orthorhombic AlRh4Mn3 in Pmmm, no. 47 was studied in r2SCAN, where its density of states at the Fermi level equals 0.47 per eV per atom.
Within r2SCAN+rVV10, monoclinic MgHSe in C2/m, no. 12 is found to have an electron effective mass m* of 0.34 mₑ.
Within r2SCAN shifted to the HSE06 gap, monoclinic PdCs2H4F10 in P21/c, no. 14 is found to have a direct optical absorption onset E_onset at 1 μm⁻¹ of 4.73 eV, a theoretical optical absorption onset relative to Eg of 0.32 eV, a direct optical absorption onset E_onset at 10 μm⁻¹ of 5.96 eV, an absorption coefficient at 589 nm from direct transitions of 0.00 per μm and a η_max of an ideal 0.5 μm thick solar cell (direct transitions only) of 0.0 %.
Within r2SCAN, MoPt9In2 in P4/mmm is found to have a Mo 4d orbital occupancy per atom of 5.0, a band center ε_4d − EF of occupied Mo states of -3.63 eV, a Pt 5d orbital occupancy per atom of 9.0, a band center ε_5d − EF of occupied Pt states of -3.53 eV, an In 5s orbital occupancy per atom of 1.2 and a band center ε_5s − EF of occupied In states of -6.62 eV.
orthorhombic ZnAuSr in Pnma, no. 62 was studied in r2SCAN, where its hyperbolic window width equals 0.00 eV and its interband ε2 averaged over 800–2500 nm equals 28.
Within r2SCAN, triclinic ReLuSr2O6 in P-1, no. 2 is found to have a size of the spin moment per rhenium atom with spin-orbit interaction included of 0.83 μB.
tetragonal Pt2W in I4/mmm, no. 139 was studied in r2SCAN, where its plasma energy equals 6.79 eV, its vF,rms equals 6.67 ×10⁵ m/s, its ρ·λ equals 7.81 ×10⁻¹⁶ Ω m², its smallest principal plasma frequency equals 4.74 eV, its maximum Drude plasma frequency equals 7.61 eV and its ρλ along the most favorable axis equals 6.30 ×10⁻¹⁶ Ω m².
orthorhombic InAu5Sc6 in Immm, no. 71 was studied in r2SCAN, where its 400–700 nm absorption cross section per volume of a sphere in water in the small-particle limit equals 21 μm²/μm³ and its 700–1350 nm absorption cross section per volume of a sphere in water in the small-particle limit equals 11 μm²/μm³.